Simulation summary

crystal & symmetry & system & functional & remark & result & observed \\
\hline
Ni2TlS2 & I4/mmm & (101) surface, 7.1 Å film & DFT-LDA & - & density of states within about 0.2 eV of the Fermi level 0.964 states/eV per atom & - \\
NaCl & - & point defect V$_\text{Na}$ (q = 0), 54-site supercell, μ_Cl at the Cl-rich limit & DFT (PBEsol) & - & formation energy 1.35 eV & - \\
MgSiAs$_2$ & R-3m & point defect V$_\text{Mg}$ (q = 0), vs. pure elements, 52 atoms/cell & SevenNet-0 (machine-learned potential) & - & formation energy 0.71 eV & - \\
Bi2Sb2S3Te3 & Cm & sheet, 1 layer & PBE+D3(BJ) & - & formation energy -0.19 eV per atom & - \\
Ba$_2$SrPbO & P4/mmm & - & MACE-MPA-0 (machine-learned potential) & doubtful: the cell and its end members may not have kept one structure & energy of mixing from Ba3PbO and Sr3PbO in the Pm-3m structure 13.00 meV/atom & - \\
B1 LiCl (110) & - & 5.4 Å thick film & HSE06@PBE & - & calculated smallest direct gap 5.887 eV & bulk LiCl (NaCl structure, Fm-3m): band gap = 9.4 eV \\
TaSeSI$_2$ & - & 2D form & LDA+SOC & - & ionization potential 5.15 eV & - \\
TaW2ZrSe5S3 & Pm & - & r²SCAN+D3(BJ) & - & volume 21.1 Å³ per atom & - \\